Simulation summary

At the DFT (PBEsol) level, a Ge2BiSbTe5(010) slab (Cm, No. 8) (12.1 Å thick) shows a surface energy of 0.22 J m-2.